Simulation summary

Rb3SbAs6 (No. 160) was studied in r²SCAN, where its formation energy per atom equals -0.38 eV/atom. CrSbO4 (chromium antimonate) (No. 109) (start: HSE06) was studied in spin-polarised G0W0 from HSE06, where its HSE06+G0W0 offset of the lowest empty d level above the conduction band minimum equals 1.39 eV. Fe2PtSn (I4/mmm) was studied in r²SCAN, where its formation energy per atom equals -0.02 eV/atom. Within GGA-PBE, Cu8K3Se6 (No. 12) is found to have a total magnetic moment per atom of 0.00 Bohr magnetons per atom. Within HSE, NaBO2 (R-3c) is found to have a computed E_gap of 5.91 eV. Within r²SCAN, GaCuY (No. 44) is found to have a volume of 18.9 Å³ per atom. Na3KCl4 (No. 221) was studied in HSE, where its computed E_gap equals 6.29 eV. Within r2SCAN+rVV10, Cs2ScGaBr6 (Fm-3m) is found to have a calculated density of 4.10 g cm⁻³ and a cohesive energy Ec of 3.52 eV/atom.